Calculated properties

Calculations on COOH on Cl-precovered Rh(211) (5.6 Cl/nm²) (1.07 nm² surface supercell) with r2SCAN+rVV10//rev-vdW-DF2 (remark: the same calculation in rev-vdW-DF2 missed its lab check on clean surfaces; the layer rearranges into a higher form than its reference, and a lower one may exist; the slab's lower magnetic state isn't used) yield a ΔE_form with H2O, CH4 and H2 gases as the energy reference of 1.75 eV and a ΔΔE_ads vs. clean surface (positive = weaker binding) of 0.70 eV.